Simulation summary

1. beta-Ga2O3 (C2/m), P on O's site, on the O site with 3 Ga neighbours at a mean 1.91 Å, net spin 1 μB at charge 0 and 0 μB at charge -1: DD-r2SCAN (remark: one charge is never the lowest (negative U); such values missed their lab check) emission FWHM at 0 K for electron capture in charge state 0 0.50 eV